LDA predicts that MgScNiCu (F-43m) has a N(E) within ~0.2 eV of E_F of 0.706 states/eV per atom and a mean Fermi speed of 5.170 10⁵ m/s. rVV10 predicts that monoclinic Nb2 S5 Se1 W1 (Cm) has a N(E) within ~0.4 eV of E_F of 0.362 states/eV per atom.